Simulation summary

When ordered Sn₀.₅Ge₀.₅Se(110) (space group Cmc2₁) (film 12.5 angstroms in thickness) is calculated with DFT-r2SCAN, the mean NN distance is 2.609 Å, the extent of the slab's atomic coordinates along the surface normal is 13.59 Å and the shortest interatomic contact is 2.495 Å.
We ran DFT-PBE on the (100) surface of In4AlP5 (space group I-4) (18.5 Å film) and found that its mean NN distance is 2.489 Å, its extent of the slab's atomic coordinates along the surface normal is 18.69 Å and its shortest interatomic contact is 2.302 Å.
We ran rev-vdW-DF2 on an ultrathin sheet of CuAlSe₂ (space group Amm2) (2L) and found that its mean NN distance is 2.502 Å, its distance between the outermost atomic planes is 9.682 Å and its mean layer spacing is 6.496 Å.
When a sheet of FeCl3 is calculated with DFT-PBEsol (remark: not the ground state), the mean NN distance is 2.375 Å, the distance between the outermost atomic planes is 2.739 Å, the a-axis lattice constant is 6.048 Å and the mean interatomic distance between iron and its 6 nearest neighbouring atoms is 2.375 Å.
When the (100) surface of α-cristobalite SiO2 (space group P41212) (5.1 Å film) is calculated with DFT-PBE, the mean NN distance is 1.637 Å, the extent of the slab's atomic coordinates along the surface normal is 2.132 Å and the shortest interatomic contact is 1.623 Å.
We ran DFT-PBEsol on the (11-20) surface of Fe2Ni2AsP (space group R-3m) (7.4 Å film) and found that its mean NN distance is 2.225 Å, its extent of the slab's atomic coordinates along the surface normal is 6.312 Å and its shortest interatomic contact is 2.163 Å.
When Cd₃ZnSSe₃(010) (space group Cm) (film 8.3 angstroms in thickness) is calculated with DFT-PBEsol, the mean NN distance is 2.458 Å, the extent of the slab's atomic coordinates along the surface normal is 7.120 Å and the shortest interatomic contact is 2.288 Å.
We ran DFT-PBE on Zr₄C₃N(112̄0) (space group R3̄m) (film 6.6 angstroms in thickness) and found that its mean NN distance is 2.159 Å, its extent of the slab's atomic coordinates along the surface normal is 4.770 Å and its shortest interatomic contact is 2.127 Å.
When IrCuAl₂(110) (space group Cmme) (film 6.5 angstroms in thickness) is calculated with DFT-PBE, the mean NN distance is 2.533 Å, the extent of the slab's atomic coordinates along the surface normal is 4.587 Å and the shortest interatomic contact is 2.478 Å.
When TiPdAlAs(100) (space group Pmn2₁) (film 3.6 angstroms in thickness) is calculated with DFT-PBE, the mean NN distance is 2.436 Å, the extent of the slab's atomic coordinates along the surface normal is 1.940 Å and the shortest interatomic contact is 2.429 Å.
When YRu₂Si₂(100) (space group I4/mmm) (film 6.2 angstroms in thickness) is calculated with DFT-PBEsol, the mean NN distance is 2.487 Å, the extent of the slab's atomic coordinates along the surface normal is 4.162 Å and the shortest interatomic contact is 2.311 Å.
We ran DFT-PBEsol on Sr₂CN₂Cl₂(010) (space group C2/m) (film 10.6 angstroms in thickness) and found that its mean NN distance is 2.080 Å, its extent of the slab's atomic coordinates along the surface normal is 8.733 Å and its shortest interatomic contact is 1.234 Å.